First-principles data

Q: What does r2SCAN meta-GGA give for interstitially incorporated K in amorphous Ta₇₅Si₂₅ (relaxed from the largest voids, site-averaged) (remark: not checked against measurements; a learned potential made the glass)?
A: The heat of solution relative to bulk K is 6.31 eV.

Task: estimate the r2SCAN on r2SCAN+rVV10 geometries result for the reaction Si-O + H2 → Si-H + H-O of one molecule with one Si-O bond in amorphous Al2SiO5 (at one 1.62 Å bond picked as typical, with the attacked Si bonded to 5 O, and the leaving O to 1 Si and 2 Al at angles of 93° and 132° to the bond) (remark: barely checked against measurements; a learned potential made the glass; other bonds change too; probably about 0.2 eV too low, to judge by coupled cluster on molecules; the search is unsure in glasses with a metal; the attacked bond doesn't fully break).
Answer: energy of the transition state with respect to the separated reactants (free molecule and glass) 2.77 eV and E_TS − E(lowest state of the molecule beside the bond) 2.46 eV

Task: estimate the HSE06 hybrid DFT result for Cl on O's site in cubic Y2O3 in Ia-3 (charge 0, spin 1/2, about C1 symmetry, nucleus: O with 4 Y at 2.22 to 2.30 Å, 4.24 Å from the atom with the most spin).
Answer: Fermi contact hyperfine coupling a_iso of ¹⁷O -10.9 MHz, uniaxial hyperfine constant b of the oxygen-17 nucleus (A∥ = a + 2b) -2.13 MHz, C_Q(¹⁷O) -0.65 MHz, EFG asymmetry parameter η 0.33, spin density integrated over the atom's Voronoi cell 0.042 electrons and s contribution to the site's PAW-sphere spin magnetisation 0.001 electrons

Q: What does r2SCAN+rVV10//rev-vdW-DF2 give for HCHO adsorbed on Ru(0001) precovered with 1.9 chd per nm² (1.59 nm² cell, chd: 1,3-cyclohexadiene) (remark: the same calculation in rev-vdW-DF2 missed its lab check on clean surfaces)?
A: The adsorption energy E_ads (negative = bound) is -1.56 eV.

Task: estimate the r2SCAN+rVV10 result for Zn_3 on clean GaN(101̄0) (adsorbed without reacting with the surface) (remark: this method missed its lab check; the flat form isn't level).
Answer: E_upright/heaped − E_flat 0.50 eV

Task: estimate the LAK on r2SCAN geometries result for a Zn atom (bonded to 4 O; 3.22 Å from the defect) at an O vacancy holding one H (charge +1; as H on metal; the missing O was bonded to 1 Ga and 3 Zn; nearest metals Zn at 1.8 Å, Zn at 1.9 Å, Zn at 2.8 Å, Ga at 3.0 Å and Zn at 3.2 Å) in amorphous Ga-Zn-O with Ga:Zn = 1:2 (remark: such values missed their lab check; a learned potential made the glass; includes a lasting rearrangement of the glass).
Answer: electric quadrupole interaction constant C_Q(⁶⁷Zn) -16.4 MHz

Task: estimate the r2SCAN+rVV10//rev-vdW-DF2 result for CO-precovered (3.0 nm⁻²), Si-terminated Mo₃Si(110) with adsorbed SiH₃N(CH₃)₂ (periodic surface cell of 1.35 square nanometres) (remark: the same calculation in rev-vdW-DF2 missed its lab check on clean surfaces).
Answer: adsorption energy E_ads (negative = bound) -2.49 eV and E_ads − E_ads(clean surface), positive if weaker -0.03 eV

Q: What does HSE06 hybrid DFT give for the In–vacancy pair (In_Ge–V_Ge) in germanium-I (at the measured lattice, charge 0, spin 1/2, about C2h symmetry, nucleus: Ge with 4 Ge at 2.44 to 2.45 Å, 4.13 Å from the atom with the most spin, mean of 4 alike) (remark: probably depends on the cell's size; sensitive to the k-mesh; the isotropic part lacks core polarization)?
A: The ⁷³Ge isotropic HF parameter a is -8.73 MHz and the ⁷³Ge anisotropic hf coupling A_aniso (A∥ = A_iso + 2A_aniso) is -1.08 MHz.